Computed values

Ba$_{3}$FeNb$_{2}$O$_{9}$ in P$\bar{3}$m1
functional: r2SCAN
density ρ: 6.45 g/cc
energy above the convex hull of competing phases: -3 meV/atom
cohesive energy E$_{c}$: 6.26 eV per atom

UTi$_{4}$N$_{4}$ in I4/m
functional: r2SCAN
density ρ: 7.65 g/cc
energy above the convex hull of competing phases: 164 meV/atom
cohesive energy E$_{c}$: 6.39 eV per atom
density of states at the Fermi level: 0.67 per eV per atom

BiCo$_{2}$O$_{6}$ in P$\bar{3}$1m
functional: PBEsol
density ρ: 7.29 g/cc
energy above the convex hull of competing phases: -8 meV/atom
density of states at the Fermi level: 0.58 per eV per atom

ZnInAlTe$_{4}$ in I$\bar{4}$
functional: r2SCAN
density ρ: 5.18 g/cc
energy above the convex hull of competing phases: -1 meV/atom
cohesive energy E$_{c}$: 2.91 eV per atom

Y$_{15}$Pt$_{16}$AgP$_{16}$ in Fmm2
functional: r2SCAN
density ρ: 9.24 g/cc
energy above the convex hull of competing phases: 18 meV/atom
cohesive energy E$_{c}$: 5.80 eV per atom
density of states at the Fermi level: 0.35 per eV per atom

Nb5InC2 in Immm
functional: r2SCAN
density ρ: 8.25 g/cc
energy above the convex hull of competing phases: 181 meV/atom
cohesive energy E$_{c}$: 6.53 eV per atom
density of states at the Fermi level: 0.37 per eV per atom

Cs$_{12}$YHg$_{12}$Sb$_{11}$Se$_{36}$ in Cm, without spin polarization
functional: HSEsol
density ρ: 5.97 g/cc

Mg$_{3}$TaIr$_{4}$ in Im$\bar{3}$m
functional: r2SCAN
density ρ: 14.20 g/cc
energy above the convex hull of competing phases: 45 meV/atom
cohesive energy E$_{c}$: 5.77 eV per atom
density of states at the Fermi level: 0.25 per eV per atom